First-principles data

Ru1 S4 Ta1 (P21/c, No. 14) was studied in GGA-PBE, where its volume equals 17.0 Å^3/atom.
La1 Lu1 O6 Y2 (Cm, No. 8) (+1.5% equibiaxial strain in (100)) was studied in GGA-PBE, where its volume equals 14.7 Å^3/atom.